According to DFT-HSE06, a defect pair of Si incorporated on the Al sublattice and a missing As atom in B3 AlAs (in its lowest form at each charge) (remark: it may have changed its form; not checked against measurements) has a charge transition level ε(0/-1) relative to the VBM at -2% biaxial strain in the (001) plane, most favorable defect orientation of 1.698 eV and a (0/-1) charge transition level above the VBM at -1% strain under uniaxial stress along [110], most favorable defect orientation of 1.538 eV.